Within RPBE on r²SCAN geometries, dissolved Ti in Ni2Si (Pnma) (rich limits set by the pure elements or spontaneous vacancies, ignoring other compounds) (remark: the same calculation in r2SCAN missed its lab check) is found to have a Q (V_Ni mechanism, equilibrium, Ni-rich, from the most stable site) of 3.63 eV and a Q (V_Ni mechanism, equilibrium, Si-rich, from the most stable site) of 1.65 eV.